Calculated properties

formula & space group & system & functional & surface energy [J/m2] \\
\hline
BaZnAsF & P4/nmm & (101)-oriented surface & r2SCAN+rVV10 & 0.7 \\